First-principles data

Task: estimate the LAK on r2SCAN geometries result for a Ga atom (neighbours O at 1.89, 1.91, 1.93, 1.99 and 2.09 Å; nearest metal Ga at 2.94 Å; 4.52 Å from the defect) at an O vacancy holding one H (charge 0; as H on metal; the missing O was bonded to 3 Ga; nearest metals Ga at 1.8 Å, Ga at 2.1 Å, Ga at 2.1 Å, In at 3.2 Å and Ga at 3.4 Å) in amorphous indium-gallium oxide (1:5 In:Ga) (remark: a learned potential made the glass; it may ionize in a larger cell; this form is never the stable one in HSE06).
Answer: s-orbital spin population in the atom's PAW sphere 0.006 electrons, p-orbital spin population in the atom's PAW sphere 0.005 electrons and spin-up minus spin-down d occupation in the atom's PAW sphere 0.001 electrons

Task: estimate the DFT-r2SCAN result for B_Ni substitutional defect in amorphous Ni50Zr50 (mean of the per-site values) (remark: a learned potential made the glass).
Answer: QB(B) -1.96 e, V_Bader(B) 16.5 Å^3, B magnetic moment 0 μ_B and nearest-neighbor distance of B 2.35 angstrom

Task: estimate the RPBE on rescaled r2SCAN geometries result for a freestanding 0.58-nm-diameter nanowire oriented along the [001] direction of hafnium disilicide (HfSi2) (Cmcm, No. 63) (Hf2Si4 per period, 6 atoms in total) (remark: a lower magnetic state may have been missed).
Answer: density of states at the Fermi level 0.800 states/(eV atom)

Task: estimate the DFT-r2SCAN result for an O atom (bonded to 3 Ga; 2.77 Å from the defect) at an O vacancy (charge +2; the missing O was bonded to 3 Ga; nearest metals Ga at 2.2 Å, Ga at 2.4 Å, Ga at 2.5 Å, Ga at 2.5 Å and Ga at 2.8 Å) in amorphous Ga-Zn oxide (Ga:Zn = 5:1) (remark: such values missed their lab check; a learned potential made the glass; includes a lasting rearrangement of the glass).
Answer: C_Q(¹⁷O) 5.61 MHz and asymmetry parameter of the nuclear quadrupole interaction 0.14

Q: What does r2SCAN+rVV10//rev-vdW-DF2 give for CH3O adsorbed on Ir(211) precovered with 1.6 acac per nm² (1.82 nm² cell, acac: acetylacetonate) (remark: the same calculation in rev-vdW-DF2 missed its lab check on clean surfaces; the layer has a lower arrangement that the search missed; the search may have missed a lower arrangement of the layer)?
A: The formation energy w.r.t. CH4(g) + H2O(g) + H2(g) is 0.31 eV.

Task: estimate the RPBE//rev-vdW-DF2 result for H2 adsorbed on Mo(321) precovered with 1.8 C6H6 per nm² (1.67 nm² cell) (remark: the same calculation in rev-vdW-DF2 missed its lab check on clean surfaces; it may split as it lands).
Answer: energy of adsorption (negative = exothermic) -0.04 eV

Task: estimate the rev-vdW-DF2 result for OH adsorbed on CsCl-type RuSi(110), Ru/Si termination, Si precoverage 14.4 nm⁻² (A = 0.97 nm²) (remark: this method missed its lab check on clean surfaces; the surface itself rearranges; an adsorbed state may be short-lived).
Answer: formation energy referenced to gas-phase H2O and H2 -0.98 eV and change in E_ads with respect to the pristine surface (positive = less strongly bound) -0.58 eV

Task: estimate the r2SCAN on HSE06 geometries result for Sc on Hf's site next to Ti on Hf's site in HfO2 (Pca21) (charge 0, spin 1/2, about C1 symmetry, nucleus: Sc with 7 O at 2.05 to 2.38 Å, part of the defect, 2.38 Å from the atom with the most spin) (remark: a lower, rearranged state exists; the electron may be partly the host's own).
Answer: net spin within the atom's Voronoi cell -0.006 electrons

Q: What does RPBE on rescaled r2SCAN geometries give for the He(i) defect in tungsten carbide (WC) (P-6m2, No. 187) (He partial pressure 1 bar, compound phases not considered) (remark: not checked against measurements)?
A: The log10 of the helium solubility (atoms per host atom) at 100 °C is -84.1, the log10 of the helium solubility (atoms per host atom) at 400 °C is -49.6 and the log10 of the helium solubility (atoms per host atom) at 800 °C is -33.6.

Task: estimate the DFT-r2SCAN result for interstitial In in amorphous La2Si2O7 (charge state 0, ground-state site in each structural model, averaged over models) (remark: this method missed its lab check; a learned potential made the glass).
Answer: nearest-neighbor distance of In 2.37 angstrom

Task: estimate the RPBE-D3(0) on r2SCAN+rVV10 geometries result for one N atom on suspended single-layer hexagonal BN containing a one-ring (six-atom) vacancy with 6 edge atoms each passivated by a single H (remark: r2SCAN+rVV10 missed the one such barrier measured; the atom probably desorbs more easily than it passes; assumes that the spin changes freely; changing places with one of the sheet's atoms may be far easier; a lower state that displaces an atom of the sheet isn't counted; partly strain, at r2SCAN+rVV10's lattice constant).
Answer: activation energy for passage through the sheet from the lowest-energy site 1.47 eV

Q: What does HSE06 on r2SCAN geometries give for an In atom (bonded to 5 O; 3.80 Å from the defect) at interstitial H (charge -1; as a hydroxyl; nearest metals Ga at 2.4 Å, In at 2.6 Å, In at 2.7 Å, In at 2.7 Å and In at 3.2 Å) in amorphous In-Ga-Zn-O (In:Ga:Zn = 10:1:1) (remark: such values missed their lab check, which had only other elements; a learned potential made the glass; metals trap two of the electrons, and in HSE06 such forms are almost never as stable as charge +1; includes a lasting rearrangement of the glass; the sign means little, as η is near 1)?
A: The ¹¹⁵In NMR quadrupolar coupling parameter C_Q is 213 MHz.

Task: estimate the r2SCAN+rVV10 result for a bilayer of BiTeI (I-Bi-Te from the bottom) on BiTeI (Te-Bi-I from the bottom) sliding from AbC AbC to AbC BcA stacking (stacking written from the bottom layer up, anion sites capitalized) (remark: not checked against measurements).
Answer: in-plane lattice constant held at the single-layer value 4.352 angstrom, size of the electrostatic potential jump across an isolated BiTeI layer strained to this lattice 0.380 V, Eb (AbC AbC) 12.63 meV/Å^2, interlayer sliding barrier out of the AbC AbC stacking 17.94 meV per unit cell, areal sliding energy barrier out of AbC AbC stacking 1.094 meV/Å^2 and ΔE_slide out of AbC BcA stacking 15.04 meV per unit cell

Q: What does r2SCAN on HSE06 geometries give for the B(Si)-Ti(Si) complex in beta-silicon nitride (charge 0, spin 1/2, about Cs symmetry, nucleus: N with 1 B at 1.63 Å, 1 Si at 1.78 Å and 1 Ti at 1.96 Å, with the most spin)?
A: The ¹⁴N nuclear quadrupole coupling constant is 3.67 MHz and the net spin within the atom's Voronoi cell is 0.654 electrons.

Task: estimate the DFT-HSE06 result for the Rh(Sn) defect in rutile stannic oxide (P4_2/mnm, No. 136) (total spin moment of 2 μB in the +1 charge state and 1 μB in the 0 charge state).
Answer: offset ΔQ of the potential energy curve minima for charge states +1 and 0 1.22 amu^½ Å and maximum atomic displacement between charge states +1 and 0 0.05 angstrom

Q: What does RPBE//rev-vdW-DF2 give for the reaction SiHCl* → SiH* + Cl* on Ni/Si-terminated NiSi(010) (axes b < a < c) (remark: not checked against measurements)?
A: The ΔE_rxn (species adsorbed separately) is -0.08 eV.